DFT results

KInO$_2$ [R$\bar{3}$m], using the AgInO$_2$ cell parameters by r2SCAN => calculated smallest direct gap 1.840 eV